## CuInS2 [Pna21]
HSE06 with spin–orbit coupling results
undoped Seebeck coefficient with scattering by density of states (900 K): -664 μV/K

## L11 AgSbTe₂
HSE06 with spin–orbit coupling results
undoped Seebeck coefficient with scattering by density of states (300 K): -34 μV/K
undoped Seebeck coefficient with scattering by density of states (600 K): -45 μV/K
undoped Seebeck coefficient with scattering by density of states (900 K): -44 μV/K